{"formula": "hcp gold", "sg": "P63/mmc, hexagonal", "case": "(11-20) surface, 8.6 Å film", "xc": "PBEsol+D3(BJ)", "remark": "doubtful", "DOS near EF (about ±0.2 eV) [states/eV per atom]": 0.229}
{"formula": "tetragonal Hf3Mn2Ag", "sg": "P4/mmm, tetragonal", "case": "(110) surface, 6.6 Å film", "xc": "WC", "DOS near EF (about ±0.2 eV) [states/eV per atom]": 1.025, "spin polarization near the Fermi level [%]": -38.97, "maximum site-projected spin moment [μ_B]": 1.989}
{"formula": "tetragonal Cu3BiS4", "sg": "I-42m, tetragonal", "case": "neutral H at an interstitial site (H_i), 32-atom cell", "xc": "vdW-DF3-opt1", "DOS near EF (about ±0.4 eV) [states/eV per atom]": 0.552}
{"formula": "tetragonal Ta3B2", "sg": "P4/mbm, tetragonal", "xc": "PBEsol", "DOS near EF (about ±0.4 eV) [states/eV per atom]": 0.284}
{"formula": "TlCNS", "sg": "Pbcm", "case": "(010) surface, 6.7 Å film", "xc": "HSE06", "EA [eV]": 3.25}
{"formula": "tetragonal Ca3Ga2O6", "sg": "I4/mmm, tetragonal", "case": "(101) surface, 11.1 Å film", "xc": "HSE06", "EA [eV]": 2.73}
{"formula": "rhombohedral Cs2InBiI6", "sg": "R-3, rhombohedral", "case": "(10-10) surface, 10.2 Å film", "xc": "PBEsol", "ionization potential [eV]": 5.03}
{"formula": "monoclinic BeV2O6", "sg": "C2, monoclinic", "xc": "PBE0", "calculated largest energy gap near the Fermi level [eV]": 4.807, "calculated ε(lowest unoccupied) − ε(highest occupied) [eV]": 4.807}
{"formula": "cubic TaGe", "sg": "P213, cubic", "case": "(001) surface, 7.6 Å film", "xc": "HSE06", "work function [eV]": 4.20}
{"formula": "Pt4Ni3Ga", "sg": "C2/m", "case": "neutral Ga vacancy, 32-atom cell", "xc": "r2SCAN", "DOS near EF (about ±0.4 eV) [states/eV per atom]": 0.842, "spin polarization near the Fermi level [%]": -53.62, "total magnetic moment per cell [μ_B]": 14.22, "maximum site-projected spin moment [μ_B]": 0.977}
{"formula": "hexagonal Fe6In2B", "sg": "P-62m, hexagonal", "xc": "PBEsol", "net magnetic moment μ [μB/atom]": 1.53}
{"formula": "tetragonal TaNb4CN4", "sg": "I4mm, tetragonal", "xc": "SevenNet-l3i5 (machine-learned potential)", "G_VRH [GPa]": 97.27, "Hill Young's modulus EH [GPa]": 261.8, "stiffness matrix element C11 [GPa]": 415.1, "stiffness matrix element C12 [GPa]": 279.7, "stiffness matrix element C13 [GPa]": 190.0, "stiffness matrix element C33 [GPa]": 406.1}
{"formula": "rhombohedral Ti2CuAl3", "sg": "R-3m, rhombohedral", "case": "neutral Cu vacancy (VCu), 48-atom cell", "xc": "PBEsol", "DOS near EF (about ±0.4 eV) [states/eV per atom]": 0.909}
{"formula": "KYIn2Br6", "sg": "R3", "case": "neutral Y-on-In antisite (site 1 of 2), 30-atom cell", "xc": "PBEsol", "mean outward NN displacement Δr around the defect [Å]": -0.387, "maximum host-atom displacement [Å]": 0.900}
{"formula": "chalcopyrite copper gallium diselenide", "case": "(110) surface, 4.0 Å film", "xc": "PBEsol", "surface formation energy [J m-2]": 0.37}
{"formula": "monoclinic Zn3SSe2", "sg": "Cm, monoclinic", "case": "neutral Se vacancy (VSe) (site 4 of 4), 36-atom cell", "xc": "r2SCAN", "calculated largest energy gap near the Fermi level [eV]": 2.218, "calculated ε(lowest unoccupied) − ε(highest occupied) [eV]": 2.218}
{"formula": "rhombohedral MnRuFeAl", "sg": "R3m, rhombohedral", "case": "neutral Mn vacancy (VMn), 32-atom cell", "xc": "HSE06", "remark": "doubtful: the cells may be in different spin or electronic states, so their differences needn't come from the stated change", "DOS near EF (about ±0.4 eV) [states/eV per atom]": 0.310, "spin polarization near the Fermi level [%]": -13.33, "total magnetic moment per cell [μ_B]": 8.315, "maximum site-projected spin moment [μ_B]": 3.780}
{"formula": "cubic Pd6BBi2", "sg": "Fm-3m, cubic", "case": "(111) surface, 19.3 Å film", "xc": "vdW-DF2", "work function [eV]": 4.85}
{"formula": "triclinic Pt7Cu4", "sg": "P-1, triclinic", "case": "(010) surface, 13.8 Å film", "xc": "HSE06", "remark": "doubtful: it includes the strain energy of another functional's geometry", "surface formation energy [J m-2]": 1.94}
{"formula": "rhombohedral AuCoS2", "sg": "R-3m, rhombohedral", "case": "(11-20) surface, 10.0 Å film", "xc": "r2SCAN", "surface formation energy [J m-2]": 0.87}
{"formula": "trigonal Pt2AgTe3", "sg": "P-3m1, trigonal", "case": "(0001) surface, 5.2 Å film", "xc": "HSE06", "ionization potential [eV]": 4.89}
{"formula": "tetragonal SrRh2Al2", "sg": "P4/nmm, tetragonal", "case": "(100) surface, 4.3 Å film", "xc": "LDA", "work function [eV]": 2.29}
{"formula": "tetragonal ScHf4Zn5", "sg": "P4/mmm, tetragonal", "xc": "HISS", "DOS near EF (about ±0.2 eV) [states/eV per atom]": 0.350}
{"formula": "PdBr3", "sg": "C2/m", "xc": "PBEsol+DMFT", "calculated Eg [eV]": 0.00}
{"formula": "CoNiAuAgSn4", "sg": "Cm", "xc": "PBEsol", "bulk modulus B [GPa]": 109}
{"formula": "WO2F2", "sg": "Cc", "case": "sheet, 1 layer", "xc": "rev-vdW-DF2", "energy of cleavage [J m-2]": 0.27}
{"formula": "trigonal Ni2In2Bi", "sg": "P3m1, trigonal", "case": "(11-20) surface, 6.6 Å film", "xc": "MACE-MPA-0 (machine-learned potential)", "surface formation energy [J m-2]": 0.68}
{"formula": "hexagonal ScNi2Sb", "sg": "P63/mmc, hexagonal", "case": "(10-10) surface, 3.6 Å film", "xc": "PBEsol", "work function [eV]": 3.53}
{"formula": "Pb8S5Se3", "sg": "Pmm2", "case": "neutral Pb vacancy (site 2 of 8), 32-atom cell", "xc": "r2SCAN", "mean outward NN displacement Δr around the defect [Å]": 0.088, "maximum host-atom displacement [Å]": 0.153}
{"formula": "monoclinic Hf2PtSe4TeS", "sg": "Cm, monoclinic", "xc": "r²SCAN+rVV10", "atomic volume [Å3/atom]": 24.3}
{"formula": "Pd5AuAl6", "sg": "P2/m", "case": "Ag substituting for Pd (site 2 of 3), 1 in 20", "xc": "HSE06", "substitution energy [eV]": 1.99}
{"formula": "tetragonal Ti3Fe2Cu", "sg": "P4/mmm, tetragonal", "xc": "LDA", "power reflection coefficient at 589 nm [%]": 55.31, "index of refraction at 589 nm": 4.090, "extinction coefficient κ (λ = 589 nm)": 3.271, "index of refraction at 193 nm": 0.861, "extinction coefficient κ (λ = 193 nm)": 2.161}